{"compound": "IrCoGe2Si2", "space_group": "C2/m", "method": "GGA-PBEsol", "volume [Å³/atom]": 14.9}
{"compound": "TaAu2", "space_group": "#65", "method": "GGA-PBEsol", "volume [Å³/atom]": 16.8}
{"compound": "Cs3TlCd2Ti2O8", "space_group": "#81", "method": "DFT-LDA", "volume [Å³/atom]": 18.6}
{"compound": "RbTlS", "space_group": "C2/m", "method": "GGA-PBEsol", "volume [Å³/atom]": 34.4}
{"compound": "BaPdO3", "space_group": "#186", "method": "r2SCAN+D3(BJ)", "volume [Å³/atom]": 14.8}
{"compound": "Hf5W", "space_group": "#65", "method": "HSE06 hybrid DFT", "volume [Å³/atom]": 21.5}
{"compound": "AgAu2VSe4", "space_group": "#111", "method": "AM05+U", "volume [Å³/atom]": 27.3}
{"compound": "Rb2ZrCl2I4", "space_group": "#12", "method": "PET-OMat-S (machine-learned potential)", "volume [Å³/atom]": 41.4}
{"compound": "TeAsI", "space_group": "P21/m", "method": "rVV10", "volume [Å³/atom]": 33.8}
{"compound": "HfSSe", "space_group": "#8", "method": "r2SCAN+D3(BJ)", "volume [Å³/atom]": 23.9}
{"compound": "Fe2Ir3", "space_group": "#166", "method": "GGA-PBEsol", "volume [Å³/atom]": 13.0}
{"compound": "Ir4Pt4Cu3Ni3", "space_group": "#1", "method": "r2SCAN+rVV10", "volume [Å³/atom]": 13.1}